Si dangling bond (backed by three Si) with added H near the interface of SiO2 on Si0.75Ge0.25(001) strained to Si, at a depth of 0.8 Å in the Si₀.₇₅Ge₀.₂₅ from interface 2 by HSE06 (remark: one site in one model; shallow levels aren't counted; a lower structure may be missing) -> stable charge state across the Si₀.₇₅Ge₀.₂₅ band gap 0.00 e